Simulation summary

Calculations on ZnO (wurtzite), Ge content 4.17% of cation sites, compensating cation vacancies 4.17% of cation sites (fully relaxed, single Zn₄₄Ge₂O₄₈ SQS, single domain) with DFT-LDA (remark: not checked against measurements) yield an elastic stiffness C11 of 190 GPa, an elastic stiffness C12 of 114 GPa, an elastic stiffness C13 of 101 GPa, an elastic stiffness C33 of 205 GPa and an elastic stiffness C44 of 35 GPa.
Calculations on HfO₂:(Y,Nb) in the polar Pca2₁ phase, on 6.25% and 6.25% of cation sites respectively ((001) film, -2% biaxial strain, Hf₂₈Y₂Nb₂O₆₄ SQS cell, single domain, axis 1 = long axis, axis 3 ∥ P (fluorite reference)) with DFT (PBEsol) (remark: not checked against measurements) yield an elastic stiffness C11 of 446 GPa, an elastic stiffness C22 of 400 GPa, an elastic stiffness C33 of 409 GPa, an elastic stiffness C23 of 150 GPa, an elastic stiffness C13 of 144 GPa and an elastic stiffness C12 of 196 GPa.
With DFT-LDA, we obtain for polar orthorhombic ZrO₂ (space group 29) with cation-site Cr at 6.25% and compensating O vacancies on 1.56% of the O sublattice (no applied stress, random alloy modelled by one Zr₃₀Cr₂O₆₃ SQS, single-domain, axis convention: 1 the longest axis, 3 parallel to P on the fluorite-referenced branch) (remark: not checked against measurements) an elastic stiffness C11 of 370 GPa, an elastic stiffness C22 of 382 GPa, an elastic stiffness C33 of 359 GPa, an elastic stiffness C23 of 133 GPa, an elastic stiffness C13 of 127 GPa and an elastic stiffness C12 of 159 GPa.
Calculations on polar orthorhombic HfO₂ (space group 29) with cation-site Dy at 6.25% and compensating O vacancies on 1.56% of the O sublattice (no applied stress, random alloy modelled by one Hf₃₀Dy₂O₆₃ SQS, single-domain, axis convention: 1 the longest axis, 3 parallel to P on the fluorite-referenced branch) with DFT-LDA (remark: not checked against measurements) yield an elastic stiffness C11 of 406 GPa, an elastic stiffness C22 of 398 GPa, an elastic stiffness C33 of 389 GPa, an elastic stiffness C23 of 136 GPa, an elastic stiffness C13 of 134 GPa and an elastic stiffness C12 of 167 GPa.
With r2SCAN+rVV10, we obtain for polar orthorhombic ZrO₂ (space group 29) with cation-site Mg at 9.38% and compensating O vacancies on 4.69% of the O sublattice (no applied stress, random alloy modelled by one Zr₂₉Mg₃O₆₁ SQS, single-domain, axis convention: 1 the longest axis, 3 parallel to P on the fluorite-referenced branch) (remark: not checked against measurements; a more distorted form of the stress-free polar phase is lower) an elastic stiffness C11 of 307 GPa, an elastic stiffness C22 of 370 GPa, an elastic stiffness C33 of 356 GPa, an elastic stiffness C23 of 121 GPa, an elastic stiffness C13 of 90 GPa and an elastic stiffness C12 of 124 GPa.
Calculations on Be-Hf co-doped wurtzite AlN with 12.5% Be and 12.5% Hf on the cation sites (fully relaxed, single Al₃₆Be₆Hf₆N₄₈ SQS, single domain) with DFT (PBEsol) (remark: not checked against measurements) yield an elastic stiffness C11 of 326 GPa, an elastic stiffness C12 of 142 GPa, an elastic stiffness C13 of 126 GPa, an elastic stiffness C33 of 261 GPa and an elastic stiffness C44 of 103 GPa.
Calculations on Mg-Si co-doped wurtzite AlN with 16.7% Mg and 16.7% Si on the cation sites ((0001) thin film under -3% biaxial strain, one quasirandom Al₃₂Mg₈Si₈N₄₈ supercell, monodomain state) with DFT (r2SCAN) (remark: not checked against measurements) yield an elastic stiffness C11 of 431 GPa, an elastic stiffness C12 of 175 GPa, an elastic stiffness C13 of 108 GPa, an elastic stiffness C33 of 426 GPa and an elastic stiffness C44 of 101 GPa.
With r2SCAN+rVV10, we obtain for wurtzite-structure AlN with 16.7% of its cation sites occupied by Yb (fully relaxed, single Al₄₀Yb₈N₄₈ SQS, single domain) (remark: not checked against measurements) an elastic stiffness C11 of 330 GPa, an elastic stiffness C12 of 142 GPa, an elastic stiffness C13 of 122 GPa, an elastic stiffness C33 of 289 GPa and an elastic stiffness C44 of 102 GPa.
With DFT (PBEsol), we obtain for Li-Sc co-doped wurtzite ZnO with 25% Li and 25% Sc on the cation sites (fully relaxed, single Zn₂₄Li₁₂Sc₁₂O₄₈ SQS, single domain) (remark: not checked against measurements) an elastic stiffness C11 of 144 GPa, an elastic stiffness C12 of 94 GPa, an elastic stiffness C13 of 92 GPa, an elastic stiffness C33 of 100 GPa and an elastic stiffness C44 of 48 GPa.
Calculations on polar orthorhombic (Pca21) ZrO2 with Si on 6.25% of the cation sites and uncompensated vacancies on 1.56% of the O sites (stress-free, one quasi-random Zr30Si2O63 cell, single domain, axis 1 the long one and 3 along the polarization as counted from fluorite) with DFT-LDA (remark: not checked against measurements) yield an elastic stiffness C11 of 344 GPa, an elastic stiffness C22 of 368 GPa, an elastic stiffness C33 of 360 GPa, an elastic stiffness C23 of 128 GPa, an elastic stiffness C13 of 121 GPa and an elastic stiffness C12 of 138 GPa.
With DFT (r2SCAN), we obtain for wurtzite-structure AlN with 27.1% of its cation sites occupied by Sc ((0001) thin film under +1% biaxial strain, one quasirandom Al₃₅Sc₁₃N₄₈ supercell, monodomain state) (remark: not checked against measurements) an elastic stiffness C11 of 316 GPa, an elastic stiffness C12 of 137 GPa, an elastic stiffness C13 of 127 GPa, an elastic stiffness C33 of 219 GPa and an elastic stiffness C44 of 111 GPa.
Calculations on Ce-doped polar orthorhombic ZrO₂ (Pca2₁) with Ce on 12.5% of cation sites ((111) film, -2% biaxial strain, Zr₂₈Ce₄O₆₄ SQS cell, single domain, axis 1 = long axis, axis 3 ∥ P (fluorite reference)) with DFT-LDA (remark: not checked against measurements) yield an elastic stiffness C11 of 402 GPa, an elastic stiffness C22 of 404 GPa, an elastic stiffness C33 of 384 GPa, an elastic stiffness C23 of 152 GPa, an elastic stiffness C13 of 165 GPa and an elastic stiffness C12 of 184 GPa.
Calculations on polar orthorhombic ZrO₂ (space group 29) with cation-site Ba at 6.25% and compensating O vacancies on 3.12% of the O sublattice ((001) film, -2% biaxial strain, Zr₃₀Ba₂O₆₂ SQS cell, single domain, axis 1 = long axis, axis 3 ∥ P (fluorite reference)) with DFT (r2SCAN) (remark: not checked against measurements) yield an elastic stiffness C11 of 381 GPa, an elastic stiffness C22 of 315 GPa, an elastic stiffness C33 of 348 GPa, an elastic stiffness C23 of 121 GPa, an elastic stiffness C13 of 117 GPa and an elastic stiffness C12 of 158 GPa.
With DFT (r2SCAN), we obtain for wurtzite-structure ZnO ((0001) film, equibiaxial in-plane strain -1%, uniformly polarized single domain) (remark: not checked against measurements) an elastic stiffness C11 of 212 GPa, an elastic stiffness C12 of 133 GPa, an elastic stiffness C13 of 118 GPa, an elastic stiffness C33 of 242 GPa and an elastic stiffness C44 of 36 GPa.
With DFT (r2SCAN), we obtain for N-substituted o-ZrO₂ (Pca2₁, polar) with N on 3.12% of anion sites and compensating vacancies on 1.56% of O sites (-2% biaxially strained single-domain (111) film, Zr₃₂O₆₁N₂ cell, axes 1 and 3 along the long axis and the fluorite-referenced polarization, respectively) (remark: not checked against measurements) an elastic stiffness C11 of 400 GPa, an elastic stiffness C22 of 404 GPa, an elastic stiffness C33 of 400 GPa, an elastic stiffness C23 of 142 GPa, an elastic stiffness C13 of 130 GPa and an elastic stiffness C12 of 167 GPa.
Calculations on wurtzite AlN co-doped with 12.5% Mg and 12.5% Hf on the cation sublattice, with the dopants restricted to every other basal plane (σ = 0, Al₃₆Mg₆Hf₆N₄₈ supercell, monodomain) with DFT (r2SCAN) (remark: not checked against measurements) yield an elastic stiffness C11 of 330 GPa, an elastic stiffness C12 of 131 GPa, an elastic stiffness C13 of 115 GPa, an elastic stiffness C33 of 289 GPa and an elastic stiffness C44 of 99 GPa.
With DFT (PBEsol), we obtain for Mg-Nb co-doped wurtzite GaN with 33.3% Mg and 16.7% Nb on the cation sites (fully relaxed, single Ga₂₄Mg₁₆Nb₈N₄₈ SQS, single domain) (remark: not checked against measurements) an elastic stiffness C11 of 243 GPa, an elastic stiffness C12 of 115 GPa, an elastic stiffness C13 of 96 GPa, an elastic stiffness C33 of 186 GPa and an elastic stiffness C44 of 67 GPa.
Calculations on polar orthorhombic (Pca21) ZrO2 with Al on 6.25% of the cation sites and W on 3.12% of the cation sites (stress-free, one quasi-random Zr29Al2WO64 cell, single domain, axis 1 the long one and 3 along the polarization as counted from fluorite) with DFT (r2SCAN) (remark: not checked against measurements) yield an elastic stiffness C11 of 266 GPa, an elastic stiffness C22 of 366 GPa, an elastic stiffness C33 of 372 GPa, an elastic stiffness C23 of 125 GPa, an elastic stiffness C13 of 78 GPa and an elastic stiffness C12 of 106 GPa.
With DFT (r2SCAN), we obtain for Sc,Cl-codoped polar orthorhombic ZrO₂ (Pca2₁) with Sc on 3.12% of cation sites and Cl on 1.56% of anion sites (no applied stress, random alloy modelled by one Zr₃₁ScO₆₃Cl SQS, single-domain, axis convention: 1 the longest axis, 3 parallel to P on the fluorite-referenced branch) (remark: not checked against measurements) an elastic stiffness C11 of 340 GPa, an elastic stiffness C22 of 372 GPa, an elastic stiffness C33 of 363 GPa, an elastic stiffness C23 of 119 GPa, an elastic stiffness C13 of 92 GPa and an elastic stiffness C12 of 128 GPa.
Calculations on polar orthorhombic (Pca21) Hf0.5Zr0.5O2 with Gd on 6.25% of the cation sites, Ce on 3.12% of the cation sites and compensating vacancies on 1.56% of the O sites (stress-free, one quasi-random Zr15Hf14Gd2CeO63 cell, single domain, axis 1 the long one and 3 along the polarization as counted from fluorite) with r2SCAN+rVV10 (remark: not checked against measurements) yield an elastic stiffness C11 of 365 GPa, an elastic stiffness C22 of 379 GPa, an elastic stiffness C33 of 375 GPa, an elastic stiffness C23 of 127 GPa, an elastic stiffness C13 of 119 GPa and an elastic stiffness C12 of 147 GPa.
Calculations on Pca2₁ Hf₀.₅Zr₀.₅O₂ ((101) film, 0% biaxial strain, Hf₁₆Zr₁₆O₆₄ SQS cell, single domain, axis 1 = long axis, axis 3 ∥ P (fluorite reference)) with DFT (r2SCAN) (remark: not checked against measurements) yield an elastic stiffness C11 of 375 GPa, an elastic stiffness C22 of 404 GPa, an elastic stiffness C33 of 395 GPa, an elastic stiffness C23 of 130 GPa, an elastic stiffness C13 of 108 GPa and an elastic stiffness C12 of 143 GPa.
Calculations on wurtzite AlN with Be on 25% of the cation sites and Hf on 25% of the cation sites (stress-free, one quasi-random Al24Be12Hf12N48 cell, single domain) with DFT (r2SCAN) (remark: not checked against measurements) yield an elastic stiffness C11 of 257 GPa, an elastic stiffness C12 of 122 GPa, an elastic stiffness C13 of 118 GPa, an elastic stiffness C33 of 239 GPa and an elastic stiffness C44 of 105 GPa.
Calculations on wurtzite AlN with Y on 41.7% of the cation sites (stress-free, one quasi-random Al28Y20N48 cell, single domain) with hybrid DFT (HSE06) (remark: not checked against measurements) yield an elastic stiffness C11 of 228 GPa, an elastic stiffness C12 of 120 GPa, an elastic stiffness C13 of 121 GPa, an elastic stiffness C33 of 192 GPa and an elastic stiffness C44 of 74 GPa.
Calculations on wurtzite AlN with La on 33.3% of the cation sites ((0001) film at -1% biaxial strain, one quasi-random Al32La16N48 cell, single domain) with DFT-LDA (remark: not checked against measurements) yield an elastic stiffness C11 of 206 GPa, an elastic stiffness C12 of 121 GPa, an elastic stiffness C13 of 106 GPa, an elastic stiffness C33 of 246 GPa and an elastic stiffness C44 of 40 GPa.
With DFT-LDA, we obtain for wurtzite-structure GaN with 16.7% of its cation sites occupied by Gd ((0001) thin film under +1% biaxial strain, one quasirandom Ga₄₀Gd₈N₄₈ supercell, monodomain state) (remark: not checked against measurements) an elastic stiffness C11 of 276 GPa, an elastic stiffness C12 of 124 GPa, an elastic stiffness C13 of 112 GPa, an elastic stiffness C33 of 275 GPa and an elastic stiffness C44 of 77 GPa.
Calculations on Li-P co-doped wurtzite GaN with 8.33% Li and 8.33% P on the cation sites (fully relaxed, single Ga₄₀Li₄P₄N₄₈ SQS, single domain) with DFT-LDA (remark: not checked against measurements) yield an elastic stiffness C11 of 317 GPa, an elastic stiffness C12 of 120 GPa, an elastic stiffness C13 of 92 GPa, an elastic stiffness C33 of 325 GPa and an elastic stiffness C44 of 84 GPa.
With DFT (r2SCAN), we obtain for polar orthorhombic ZrO₂ (space group 29) with cation-site Y at 6.25% and compensating O vacancies on 1.56% of the O sublattice ((001) film, -2% biaxial strain, Zr₃₀Y₂O₆₃ SQS cell, single domain, axis 1 = long axis, axis 3 ∥ P (fluorite reference)) (remark: not checked against measurements) an elastic stiffness C11 of 408 GPa, an elastic stiffness C22 of 382 GPa, an elastic stiffness C33 of 403 GPa, an elastic stiffness C23 of 144 GPa, an elastic stiffness C13 of 131 GPa and an elastic stiffness C12 of 187 GPa.
With DFT-LDA, we obtain for Mg-Nb co-doped wurtzite GaN with 4.17% Mg and 2.08% Nb on the cation sites (fully relaxed, single Ga₄₅Mg₂NbN₄₈ SQS, single domain) (remark: not checked against measurements) an elastic stiffness C11 of 350 GPa, an elastic stiffness C12 of 137 GPa, an elastic stiffness C13 of 103 GPa, an elastic stiffness C33 of 380 GPa and an elastic stiffness C44 of 91 GPa.
Calculations on Mg-Ti co-doped wurtzite AlN with 8.33% Mg and 8.33% Ti on the cation sites ((0001) thin film under -3% biaxial strain, one quasirandom Al₄₀Mg₄Ti₄N₄₈ supercell, monodomain state) with DFT (PBEsol) (remark: not checked against measurements) yield an elastic stiffness C11 of 386 GPa, an elastic stiffness C12 of 175 GPa, an elastic stiffness C13 of 120 GPa, an elastic stiffness C33 of 369 GPa and an elastic stiffness C44 of 86 GPa.
With r2SCAN+rVV10, we obtain for Ce-doped polar orthorhombic Hf₀.₅Zr₀.₅O₂ (Pca2₁) with Ce on 6.25% of cation sites ((111) film, -3% biaxial strain, Hf₁₅Zr₁₅Ce₂O₆₄ SQS cell, single domain, axis 1 = long axis, axis 3 ∥ P (fluorite reference)) (remark: not checked against measurements) an elastic stiffness C11 of 438 GPa, an elastic stiffness C22 of 416 GPa, an elastic stiffness C33 of 386 GPa, an elastic stiffness C23 of 144 GPa, an elastic stiffness C13 of 148 GPa and an elastic stiffness C12 of 190 GPa.
With DFT-LDA, we obtain for wurtzite ZnO with Ca on 8.33% of the cation sites ((0001) film at -1% biaxial strain, one quasi-random Zn44Ca4O48 cell, single domain) (remark: not checked against measurements) an elastic stiffness C11 of 209 GPa, an elastic stiffness C12 of 137 GPa, an elastic stiffness C13 of 125 GPa, an elastic stiffness C33 of 223 GPa and an elastic stiffness C44 of 34 GPa.
With r2SCAN+rVV10, we obtain for polar Pca21 HfO₂ containing 6.25 Sr atoms per 100 cation sites and 3.12 compensating vacancies per 100 O sites (dopants successively filling adjacent cation sheets normal to [001]) (no applied stress, Hf₃₀Sr₂O₆₂ model cell, single-domain crystal, axis convention: 1 the longest axis, 3 parallel to P on the fluorite-referenced branch) (remark: not checked against measurements) an elastic stiffness C11 of 383 GPa, an elastic stiffness C22 of 341 GPa, an elastic stiffness C33 of 370 GPa, an elastic stiffness C23 of 110 GPa, an elastic stiffness C13 of 118 GPa and an elastic stiffness C12 of 142 GPa.